Simulation summary

Crystal & Symmetry & Method & Remark & Relaxation-time-normalized electrical conductivity of the undoped crystal along its most conductive axis at room temperature [×10¹⁸ per Ω m s] & Relaxation-time-normalized electrical conductivity of the undoped crystal along its most conductive axis at 600 K [×10¹⁸ per Ω m s] & Relaxation-time-normalized electrical conductivity of the undoped crystal along its most conductive axis at 900 K [×10¹⁸ per Ω m s] & σ2/τ (undoped, 300 K) [×10¹⁸ per Ω m s] & σ2/τ (undoped, 600 K) [×10¹⁸ per Ω m s] & σ2/τ (undoped, 900 K) [×10¹⁸ per Ω m s] \\
\hline
Y6PdBr10 & P-1 & r2SCAN + spin-orbit coupling & The undoped crystal's own electrons and holes change the coefficient by 10 μV/K or more up to 10¹⁹ per cm³ at 600 K and up to 10²⁰ at 900 K, and the second set's often at heavier doping and lower temperature too. Those values, of which some even have their sign reversed, hang on the gap, and on giving electrons and holes the same relaxation time. r2SCAN usually makes a gap too narrow. HSE06 gives these bands a gap of 0.72 eV & 0.00048 & 0.12 & 0.89 & 0.00039 & 0.10 & 0.81 \\